Simulation summary

compound	system	functional	remark	quadrupole coupling eQVzz/h of ⁹³Nb [MHz]	field-gradient asymmetry η
monoclinic hafnium dioxide	lutetium substitutional on hafnium paired with a niobium substitutional on hafnium (Lu$_{Hf}$–Nb$_{Hf}$), charge -1, spin 1/2, about C1 symmetry, nucleus: Nb with 7 O at 2.00 to 2.27 Å, part of the defect and with the most spin	HSE06 hybrid DFT	not checked against measurements; the sign means little, as η is near 1	-115	0.98